| Compound | Space group | Theory | Volume [Å³ per atom] |
|---|---|---|---|
| Ho2SnI2 | R-3m, no. 166 | r2SCAN+rVV10 | 34.3 |